DFT results

GGA-PBE gives MgSc₂S₄ thiospinel (spin-unpolarized) a D_calc of 2.63 g/cm³ and a cohesion energy of 4.94 eV atom⁻¹. PBEsol, Reuss's bound at 300 K predicts that rock-salt SnTe [Fm-3m] has a bulk modulus in the Reuss approximation at room temperature calculated with the PBEsol functional of 43.9 GPa. In the lab, it shows a bulk modulus of 42 GPa (NaCl type, mean cation polyhedral modulus, equals crystal's by symmetry).